| crystal | space group | system | functional | remark | result |
|---|---|---|---|---|---|
| a-InGaZnO (In:Ga:Zn = 2:1:3) | - | O atom (bonded to 2 In and 1 Zn; 3.28 Å from the defect) at interstitial H (charge +1; as a hydroxyl; nearest metals In at 2.6 Å, Ga at 2.6 Å, In at 2.7 Å, In at 3.1 Å and In at 3.2 Å) | HSE06 on r2SCAN geometries | such values missed their lab check; a learned potential made the glass; includes a lasting rearrangement of the glass | C_Q(¹⁷O) 5.10 MHz |
| alpha-Al2O3 | R-3c | La on Al's site next to interstitial H, charge +1, atom: Al with 6 O at 1.84 to 1.98 Å, 2.3 Å from the defect | PBEsol ΔSCF on r2SCAN geometries | such values missed their lab check, which had only other elements | ΔEB(Al 2p) relative to the perfect crystal 0.55 eV |
| AlN:Ca,O (layered hexagonal, planarity enforced, Ca = 2.08% of cations, O = 2.08% of anions) | - | σ = 0, single SQS configuration, Al₄₇CaN₄₇O | DFT (LDA) | not checked against measurements | unit-cell dimension a 3.286 Å; c-axis lattice constant 4.127 Å |
| Ga-Zn-O in the amorphous phase (Ga:Zn at. ratio 2:1) | - | O atom (bonded to 2 Ga and 1 Zn; 3.15 Å from the defect) at an O vacancy holding one H (charge +1; as H on metal; the missing O was bonded to 2 Ga and 1 Zn; nearest metals Ga at 1.7 Å, Zn at 1.8 Å, Ga at 3.0 Å, Zn at 3.3 Å and Ga at 3.5 Å) | HSE06 on r2SCAN geometries | such values missed their lab check; a learned potential made the glass | C_Q(¹⁷O) 4.92 MHz |
| a-InGaZnO (In:Ga:Zn = 5:1:6) | - | O atom (bonded to 2 In and 1 Ga; to 3 In and 1 Ga without the defect; 2.38 Å from the defect) at interstitial H (charge +1; as a hydroxyl; nearest metals In at 2.5 Å, In at 2.6 Å, In at 2.7 Å, Ga at 2.7 Å and Zn at 3.0 Å) | LAK on r2SCAN geometries | such values missed their lab check; a learned potential made the glass; the sign means little, as η is near 1 | C_Q(¹⁷O) 3.87 MHz |
| the aqueous oxidation of the Si-Si bond of SiHF2-SiH3 (a cluster model of silicon) by H2SO5 | - | 3 further explicit waters, etchant at 1 mol/L, its parts already together, multistep oxidation | r2SCAN-D4/SMD//B3LYP-D4 | this method missed its lab check; the change with temperature is unreliable | lg(k/s⁻¹) per bond from Eyring theory at 80 °C and c(preassociated etchant) = 1 mol/L 5.7; lg(k/s⁻¹) per bond from Eyring theory at 130 °C and c(preassociated etchant) = 1 mol/L 5.5 |
| V substituted at the Ta position in non-crystalline Cu₅₀Ta₅₀ | - | unweighted average over sites | RPBE on r2SCAN geometries | not checked against measurements; a learned potential made the glass; only 2 sites gave a value; sites were chosen for an easy hop of the host's atom | binding energy to a neighboring Ta vacancy (positive = attractive) -0.25 eV; energy barrier for hopping into an adjacent Ta vacancy 0.39 eV |
| SiO₂ layer on the (110) surface of silicon | - | Si atom (bonded to 1 H at 1.48 Å, 1 O at 1.77 Å and 2 Si at 2.29 to 2.30 Å; bonded to the added H; 1.0 Å into the Si from the interface) at interstitial H (charge +1; 0.1 Å into the amorphous SiO2 from the interface) in a stack | hybrid DFT (HSE06) | one small model of the interface | silicon partial atomic charge (IAO scheme, ground state) 0.53 e |